formula  space group  functional  remark  PdPBr–PdAsBr mixing energy (P212121 endmembers as reference) [meV per atom]
AsBr4P3Pd4  P1, No. 1  LAK  doubtful: it includes the strain energy of another functional's geometry  -5.866